* HfO2(001) (monoclinic, clean surface), surface Hf atom (bonded to 5 O, and to O of the adsorbate; 0.8 Å below the adsorbate-free surface's top heavy atom) beside intact adsorbed H2O, at a coverage of 0.95/nm²: r²SCAN ΔSCF on r²SCAN+rVV10 geometries (remark: its lab check passed, but had no case like this; the surface is metastable, as it has a lower form; its calibration, in a metal, may not carry over; at best metastable, as a reacted form is lower; less sure for a transition metal in a compound) Hf 4f7/2 binding energy (referenced to the vacuum level of the adsorbate-free surface, calibrated to one measured line) 22.26 eV